Simulation summary

According to r2SCAN, averaged at 300 K, MgSrBaTeO$_{6}$ in F-43m, no. 216 has a mean hole effective mass m$_{h}$* of 2.034 m_e. According to r2SCAN, of the electrons alone, InTl$_{3}$BrCl$_{3}$ in R3m, no. 160 has an optical anisotropy Δn of 0.002 and an index of refraction of 2.366.